Compound; Space group; Case; Method; Result; observed
trigonal LN; -; -; r2SCAN+rVV10, quasi-harmonic to first order; "mean linear thermal expansion coefficient at room temperature from r2SCAN 11.9 ppm/°C; mean α_L (r²SCAN, 300–1000 K) 13.9 ppm/°C; r2SCAN-calculated mean Grüneisen constant at room temperature 1.39; thermal pressure coefficient αK_T at room temperature calculated with r²SCAN 4.14 MPa/K; r2SCAN lattice thermal expansion coefficient (1/a)(da/dT) at room temperature 15.0 ppm/°C; r2SCAN lattice thermal expansion coefficient (1/b)(db/dT) at room temperature 15.0 ppm/°C"; linear thermal expansion coefficient 11.1 10⁻⁶/K (polycrystal, 293 K), linear thermal expansion coefficient 15.4 10⁻⁶/K (in the basal plane, crystal y direction, linear term)
AgHC2O2; P21/c; -; r2SCAN+rVV10; "shear modulus G 16 GPa; Young's modulus (Y) 44 GPa"; -
Tl2BaTe2; R-3m; -; hybrid DFT (HSE06); theoretical energy gap 1.78 eV; -
La3Rh4Si4; Immm, #71; neutral lanthanum monovacancy; DFT (r2SCAN); change in total cell magnetization due to one vacancy 0.00 μ_B; -